Q: What does scalar-relativistic Hartree-Fock give for the isolated neutral N–Ga diatomic system (lowest electronic state found, unrestricted calculation) (remark: unlike r2SCAN's)?
A: The number of unpaired electrons (n_α − n_β) at r = 1.4 Å is 2.

Q: What does TASK give for an O vacancy with added F near the interface of SiO2 on the polar faces of GaN (0.7 Å into the amorphous SiO2 from interface 1, the Ga face, (0001), of GaN against SiO2) (remark: one site in one model; one charge is only metastable; the same calculation in HSE06 missed its lab check)?
A: The trap energy E_T − E_V for the 0/-1 transition, with respect to the GaN valence band is 3.14 eV.

Task: estimate the r2SCAN+rVV10 result for monoclinic HfO₂, space group P21/c, doped with samarium (18.8% of cation sites) and containing 4.69% compensating oxygen vacancies (0 GPa, Hf₂₆Sm₆O₆₁ quasirandom supercell, single configuration) (remark: not checked against measurements).
Answer: polycrystalline bulk modulus in the Hill approximation 186 GPa and shear modulus (Voigt–Reuss–Hill average) 85 GPa

Q: What does DFT (LDA) give for wurtzite GaN with Lu on 33.3% of the cation sites ((0001) film at -1% biaxial strain, one quasi-random Ga32Lu16N48 cell) (remark: not checked against measurements)?
A: The √(C_33^D/ρ) is 5.77 km s⁻¹.

Q: What does DD-RSH-CAM give for a Cd atom occupying an In lattice site in GaInZnO₄ (space group R3m, rhombohedral) (remark: may be too shallow; this method missed its lab check on levels)?
A: The 300 K emission peak width (FWHM) for capture of a CBM electron by the 0 charge state is 0.64 eV.

Task: estimate the rev-vdW-DF2 result for the reaction Ru(CH2CHCH)* → Ru* + CH2CHCH* on Ru(0001).
Answer: d_TS(Ru-C), breaking bond 2.64 Å, modulus of the imaginary harmonic frequency of the transition structure on a rigid slab 142 cm-1, transition-state net Bader charge of the adsorbate -0.54 e and ZPE correction to E_a,fwd 0.00 eV

Task: estimate the PBE0-D3(BJ) on r2SCAN+rVV10 geometries result for one triplet O2 molecule in organosilicate glass (SiCOH) with 25% of the bridging O atoms replaced by CH₂ (Si₃₂C₁₆O₄₈H₃₂ supercell) (diffusion bottleneck in a single cell, Si7O7 ring, centred 2.43 Å from the closest atom of the pristine glass, closest O···O contact 2.67 Å) (remark: not checked against measurements; the glass is a bond-switching model; the search can miss sites where the gas takes an electron or reacts).
Answer: activation energy of permeability (peak of the lowest-barrier path across the glass, gas-phase reference) 0.36 eV and diffusion barrier (highest point on the lowest-barrier path through the glass, relative to the lowest-energy site) 0.51 eV

Task: estimate the harmonic transition-state theory on r2SCAN+rVV10//rev-vdW-DF2 result for the reaction HCl* → Cl* + H* on Si-terminated tetragonal WSi2(112) (remark: the same calculation in rev-vdW-DF2 missed its lab check on barriers).
Answer: log10(k_f/s⁻¹) at 200 °C 10.1, log10(k_f/s⁻¹) at 300 °C 10.4, log10(k_f/s⁻¹) at 400 °C 10.6, lg(k_rev/s⁻¹) at 300 °C, site-normalised, unit coverages -6.3 and log10 of the reactive sticking probability at 300 °C -1.4